compound	symmetry	system	functional	result
Ga2AlSb3	#8	ordered, space group Cm	r2SCAN	mass density 5.060 g/cm^3; nearest-neighbor distance averaged over all atoms 2.659 Å; lattice constant a 7.533 Å; lattice parameter b 13.05 Å; unit-cell parameter c 7.534 Å; lattice angle β of the conventional cell 109.5 deg
Pd5Hg	P3m1	-	PBE	mass density 12.44 g/cm^3; nearest-neighbor distance averaged over all atoms 2.797 Å; lattice constant a 2.880 Å; unit-cell parameter c 27.25 Å; average distance from the Pd site to its 12 nearest neighbors 2.840 Å
Mg3Zn3Ga4N8	#5	-	r2SCAN	mass density 5.186 g/cm^3; nearest-neighbor distance averaged over all atoms 1.981 Å; lattice constant a 11.07 Å; lattice parameter b 6.797 Å; unit-cell parameter c 5.621 Å; lattice angle β of the conventional cell 92.24 deg
CdZn2SnSe2Te2	#35	-	r2SCAN	mass density 5.407 g/cm^3; nearest-neighbor distance averaged over all atoms 2.624 Å; lattice constant a 8.448 Å; lattice parameter b 9.720 Å; unit-cell parameter c 5.797 Å; average distance from the Sn site to its 4 nearest neighbors 2.941 Å